First-principles data

Within r²SCAN+SOC, a (100) slab of HfTi2Si2 (P4/mbm) (6.9 Å thin film) is found to have a work function of 3.96 eV.

Within r²SCAN+D3(BJ)-ATM+SOC, a (11-20) slab of V2CSn MAX phase (4.6 Å thin film) is found to have a work function of 4.01 eV.

A (11-20) film of Y3C (~7 Å thick, outermost Y replaced by Sc) was studied in HISS+SOC, where its work function equals 2.83 eV.

A (10-10) slab of YAuSi (P-62m) (6.0 Å thin film) was studied in PBEsol, where its work function equals 3.20 eV.

Within HSE06, a (100) slab of La3PdZn (C2/m) (8.2 Å thin film) is found to have a work function of 2.71 eV.

Within LDA, a (010) slab of IrTe5 (C2/m) (10.2 Å thin film) is found to have a work function of 4.86 eV.

A (001) film of Cu2Al (~11 Å thick, outermost Al replaced by Sn) was studied in OFR2, where its work function equals 4.40 eV.

A (100) slab of In3B2PAs4 (Imm2) (7.6 Å thin film) was studied in rev-vdW-DF2, where its work function equals 4.53 eV.

Within r2SCAN, a (100) slab of Hf2Ni2Sn (P42/mnm) (3.5 Å thin film) is found to have a work function of 3.89 eV.

A (100) slab of LaPd5Ag2 (I4/mmm) (8.3 Å thin film) was studied in HSE06, where its work function equals 4.03 eV.

A (100) slab of CaPdMnGe2 (I-4m2) (6.2 Å thin film) was studied in r2SCAN, where its work function equals 3.83 eV.

Within r²SCAN+rVV10+SOC, a (001) slab of AuAg (Pmma) (20.0 Å thin film) is found to have a work function of 5.03 eV.

Within r2SCAN, the (10-10) surface of D019 Fe3Ge (P63/mmc) (8.8 Å film) is found to have a work function of 4.67 eV.

Within r²SCAN+SOC, a (010) slab of Pd3Ag2Sn (Cmmm) (12.3 Å thin film) is found to have a work function of 4.37 eV.

Within PBEsol, a (110) slab of full-Heusler ZrNi2Sn (11.0 Å thin film) is found to have a work function of 4.11 eV.

A (001) slab of Sc4FeBi (C2/c) (5.2 Å thin film) was studied in r2SCAN, where its work function equals 3.13 eV.

A (010) slab of CaMg5Sn6 (C2/m) (7.2 Å thin film) was studied in r2SCAN, where its work function equals 4.01 eV.

A (100) slab of CaZn2GaAl (I-4m2) (8.1 Å thin film) was studied in r²SCAN+SOC (remark: doubtful), where its work function equals 3.90 eV.

A (100) slab of tetragonal CePdAl3 (6.4 Å thin film) was studied in r²SCAN+D3(BJ), where its work function equals 3.99 eV.

A (100) slab of Y2Ni2Sn (P4/mbm) (3.6 Å thin film) was studied in PBEsol, where its work function equals 2.91 eV.

Within HSE06, a (10-10) slab of LaIrSn (P-62m) (6.4 Å thin film) is found to have a work function of 2.44 eV.

Within MS1, a (100) slab of Mg2Pd2In3 (C2/m) (13.7 Å thin film) is found to have a work function of 4.04 eV.

Within r²SCAN+rVV10, a (100) slab of LaCo2P2 (P4/nmm) (8.0 Å thin film) (remark: doubtful) is found to have a work function of 3.80 eV.

A (10-10) slab of Zr2Ni4ZnAl (P-3m1) (14.1 Å thin film) was studied in HISS, where its work function equals 3.69 eV.